Computed values

We ran r2SCAN on a (312)-oriented surface of MnCo5Pt4 (space group Cmcm, No. 63) and found that its work function φ is 4.62 eV. When Na4Al3Ge3HO12 (space group P-43n, No. 218) is calculated with r2SCAN, the average volume per atom is 15.2 Å³ per atom.